DFT results

LAK on r2SCAN geometries run on a-InGaZnO₄ (cooling rate 3 K/ps), O atom (bonded to 1 In, 1 Ga and 1 Zn; 2.80 Å from the defect) at an O vacancy holding one H (charge -1; as H on metal; the missing O was bonded to 2 Ga and 1 Zn; nearest metals Zn at 1.4 Å, Ga at 1.4 Å, Ga at 2.0 Å, Zn at 3.4 Å and Zn at 3.7 Å) (remark: such values missed their lab check; a learned potential made the glass; it may ionize in a larger cell; metals trap two of the electrons, and in HSE06 such forms are almost never as stable as charge +1) finished: C_Q (e²qQ/h) of ¹⁷O = 5.06 MHz